{"compound": "Al4PAs2Sb", "space_group": "Pmm2", "method": "PBE+D3", "remark": "doubtful", "CBM effective mass [mₑ]": 0.29}
{"compound": "LuYSc2O6", "space_group": "R32", "method": "PBEsol", "remark": "doubtful: it includes the strain energy of another functional's geometry", "E_f [eV/atom]": -3.5}
{"compound": "monoclinic Ta2ZrCaO8", "space_group": "#5", "system": "-0.5% biaxial strain in the (100) plane", "method": "PBEsol", "CBM effective mass [mₑ]": 1.14}
{"compound": "Ba3Ti2SnO9", "space_group": "Pmm2", "system": "+0.8% uniaxial strain along [100]", "method": "PBE", "calculated lowest direct bandgap [eV]": 2.440}
{"compound": "tetragonal TiPbO2S", "space_group": "#99", "method": "GW (G0W0@PBE)", "calculated band gap Eg [eV]": 2.4}
{"compound": "InP (indium phosphide)", "method": "PBE", "unit-cell edge length a [Å]": 5.959, "crystal density [g/cm³]": 4.576, "average distance from each atom to its closest neighbor [Å]": 2.580, "observed": "a = 5.87 Å (300 K), density 4.81 g/cm³ (cubic, 300 K)"}
{"compound": "tetragonal BaTe3 (barium tritelluride)", "space_group": "#113", "system": "+2.4% uniaxial strain along [100], other dimensions held", "method": "PBE", "calculated lowest direct bandgap [eV]": 0.825}
{"compound": "cubic FeTiLa2S6", "space_group": "#225", "method": "SevenNet-l3i5 (machine-learned potential)", "remark": "without LO-TO splitting", "maximum zone-center phonon frequency (no LO-TO splitting) [cm^-1]": 480}